{"formula": "ceria (CeO2)", "sg": "Fm-3m, no. 225", "case": "Fe incorporated on the Ce sublattice", "xc": "r2SCAN with HSE06 band edges", "remark": "further charges may be stable", "transition level above valence band (+4/+3) [eV]": 0.58, "transition level below conduction band (+4/+3) [eV]": 2.93, "transition level above valence band (+3/+1) [eV]": 1.12, "transition level below conduction band (+3/+1) [eV]": 2.39, "transition level above valence band (+1/0) [eV]": 1.16, "transition level below conduction band (+1/0) [eV]": 2.35}